| formula | symmetry | method | remark | result |
|---|---|---|---|---|
| barium gold sulfide BaAu$_{2}$S$_{2}$ | I4$_{1}$/amd, no. 141 | r²SCAN+rVV10 | - | mean Bader basin volume (Ba) 26.4 Å³; mean Bader basin volume (Au) 27.3 Å³; mean Bader basin volume (S) 25.2 Å³ |
| BaAg$_{2}$SnSe$_{2}$S$_{2}$ | C2, no. 5 | r²SCAN+rVV10 | - | calculated band gap 0.55 eV |
| intermetallic Mn$_{24}$Ni$_{5}$ | C2, no. 5 | r2SCAN | - | volume 13.4 Å³ per atom |
| intermetallic La$_{2}$Ni$_{2}$Zn | Cmmm, no. 65 | r2SCAN | - | plasma frequency 3.82 eV; rms Fermi velocity 3.88 ×10⁵ m/s; resistivity times mean free path 14.1 ×10⁻¹⁶ Ω m²; lowest plasma frequency 2.90 eV; highest plasma frequency 4.22 eV; resistivity times mean free path along best axis 12.0 ×10⁻¹⁶ Ω m² |
| nickel orthovanadate | Cmce, no. 64 | r²SCAN+U | - | mean electron mass 6.30 electron masses |
| LaMg4Pd2 | Cmmm | r2SCAN | - | states at the Fermi level 0.50 per eV per atom |
| intermetallic VRh$_{4}$CuGa$_{2}$ | P4/mmm, no. 123 | r2SCAN | - | calculated band gap 0.00 eV |
| Sr3Ir4Ge4 | I-43m | r2SCAN | - | absorption of a small sphere in water (400 to 700 nm) 17 μm²/μm³; absorption of a small sphere in water (700 to 1350 nm) 7.8 μm²/μm³ |
| cesium lead selenide Cs$_{2}$Pb$_{2}$Se$_{3}$ | C2/c, no. 15 | r²SCAN+rVV10 | - | energy above hull 1 meV/atom; cohesive energy 3.25 eV/atom; density 5.98 g/cm³; formation energy with spin-orbit coupling -0.940 eV/atom |
| C$_{8}$H$_{9}$N$_{3}$O$_{2}$ | P$\bar{1}$, no. 2 | r²SCAN+rVV10 | - | electron density of states mass 9.0 m_e; effective density of conduction states at 300 K 6.8e+20 per cm³; distance to the next conduction band 0.00 eV; hole mass 10 m_e; hole density of states mass 7.8 m_e; effective density of valence states at 300 K 5.4e+20 per cm³ |
| intermetallic Pd$_{3}$Pt$_{3}$Cu$_{2}$ | Pmmm, no. 47 | r2SCAN | metallic, and in good metals electrons carry most of the heat | bulk over shear modulus 3.33; longitudinal sound speed 4.44 km/s; transverse sound speed 2.06 km/s; mean sound speed 2.32 km/s; Debye temperature 284 K; minimum lattice thermal conductivity 0.81 W/(m K) |
| NdNi2B2C | I4/mmm | r2SCAN | - | plasma frequency 4.58 eV; rms Fermi velocity 5.06 ×10⁵ m/s; resistivity times mean free path 12.3 ×10⁻¹⁶ Ω m²; lowest plasma frequency 3.71 eV; highest plasma frequency 4.96 eV; resistivity times mean free path along best axis 10.3 ×10⁻¹⁶ Ω m² |